Compound & Symmetry & Theory & Result \\
\hline
Au1 Th1 & Cmcm, orthorhombic & r2SCAN meta-GGA & Bader volume averaged over Th sites 25.0 Å^3; Bader volume averaged over Au sites 27.7 Å^3 \\
HfNi2Pt & P4/mmm & r2SCAN meta-GGA & Bader volume averaged over Hf sites 11.7 Å^3; Bader volume averaged over Ni sites 12.3 Å^3; Bader volume averaged over Pt sites 19.1 Å^3 \\
Sr6Au2O & P21/c & r2SCAN meta-GGA & Bader volume averaged over Sr sites 26.5 Å^3; Bader volume averaged over Au sites 60.5 Å^3; Bader volume averaged over O sites 18.9 Å^3 \\
C6 Sc1 Ta5 & C2/m, monoclinic & r2SCAN meta-GGA & Bader volume averaged over Sc sites 8.3 Å^3; Bader volume averaged over Ta sites 10.8 Å^3; Bader volume averaged over C sites 12.0 Å^3 \\
Eu5 Rh2 & C2/c, monoclinic & r2SCAN meta-GGA & Bader volume averaged over Eu sites 26.7 Å^3; Bader volume averaged over Rh sites 36.3 Å^3 \\
In5 Nb1 Ti4 & P4/mmm, tetragonal & r2SCAN meta-GGA & Bader volume averaged over Ti sites 14.0 Å^3; Bader volume averaged over Nb sites 18.3 Å^3; Bader volume averaged over In sites 23.6 Å^3 \\
Ba4 P3 & Pbam, orthorhombic & r2SCAN+rVV10 & Bader volume averaged over Ba sites 29.4 Å^3; Bader volume averaged over P sites 38.9 Å^3 \\
W3Te2Se4 & P3m1 & r2SCAN+rVV10 & Bader volume averaged over W sites 15.1 Å^3; Bader volume averaged over Te sites 29.6 Å^3; Bader volume averaged over Se sites 25.4 Å^3 \\
Pt4 Si4 Y3 & Immm, orthorhombic & r2SCAN meta-GGA & Bader volume averaged over Y sites 14.2 Å^3; Bader volume averaged over Pt sites 22.1 Å^3; Bader volume averaged over Si sites 15.8 Å^3 \\
Cu2 Ga9 Sr3 & Immm, orthorhombic & r2SCAN meta-GGA & Bader volume averaged over Sr sites 18.0 Å^3; Bader volume averaged over Cu sites 17.2 Å^3; Bader volume averaged over Ga sites 20.9 Å^3 \\
SrMnIn4 & Cmcm & r2SCAN meta-GGA & Bader volume averaged over Sr sites 20.4 Å^3; Bader volume averaged over Mn sites 17.7 Å^3; Bader volume averaged over In sites 28.9 Å^3 \\
La4 Mg1 & R$\bar{3}$m, rhombohedral & r2SCAN meta-GGA & Bader volume averaged over La sites 35.6 Å^3; Bader volume averaged over Mg sites 33.0 Å^3 \\
Co1 Dy6 Te2 & P$\bar{6}$2m, hexagonal & r2SCAN+rVV10 & Bader volume averaged over Dy sites 21.8 Å^3; Bader volume averaged over Co sites 27.9 Å^3; Bader volume averaged over Te sites 36.5 Å^3 \\
Ba2 Ir1 Pt1 Zn6 & Fm$\bar{3}$m, cubic & r2SCAN meta-GGA & Bader volume averaged over Ba sites 28.0 Å^3; Bader volume averaged over Ir sites 26.8 Å^3; Bader volume averaged over Pt sites 27.2 Å^3; Bader volume averaged over Zn sites 20.4 Å^3 \\
C$_{22}$H$_{18}$ & P$\bar{1}$, triclinic & r2SCAN+rVV10 & Bader volume averaged over C sites 10.6 Å^3; Bader volume averaged over H sites 6.4 Å^3 \\
Cl6 Ga1 In1 Th1 & P$\bar{3}$1c, trigonal & r2SCAN+rVV10 & Bader volume averaged over In sites 31.9 Å^3; Bader volume averaged over Ga sites 24.0 Å^3; Bader volume averaged over Th sites 20.3 Å^3; Bader volume averaged over Cl sites 35.6 Å^3 \\